compound, space group, case, method, result
MgSn3PbSe5, Cm, -, optPBE-vdW, calculated min. direct gap 0.575 eV
Rb2GeClBr5, I4mm, +1.6% biaxial strain in the (001) plane, HSE06 hybrid DFT, calculated min. direct gap 2.240 eV
Ba4SrMgN2Bi2, Cmmm, -, HSE12, calculated min. direct gap 0.380 eV
C12H4F4Br2O2, P-1, -, HSE06+D3(BJ), calculated min. direct gap 2.424 eV; harmonic mean of the directional hole effective masses 2.333 mₑ